Computed values

Mo occupying the Al site at the (211) twin boundary in θ-CuAl$_{2}$, segregant areal density 1.36 nm^-2 / r2SCAN (remark: may include another fault beside the boundary) / shortest Mo-Al distance: 2.59 Å / shortest Mo-Cu distance: 2.74 Å / Bader charge of the Mo solute: -0.90 e / expansion normal to the boundary, relative to the clean one: 0.02 Å
Mo substituting for Ni at the Σ3 (111)[1-10] symmetric tilt grain boundary in CsCl-type NiAl, segregant areal density 1.76 nm^-2 / r2SCAN / shortest Mo-Al distance: 2.55 Å / shortest Mo-Ni distance: 2.77 Å / Bader charge of the Mo solute: -2.24 e / expansion normal to the boundary, relative to the clean one: 0.06 Å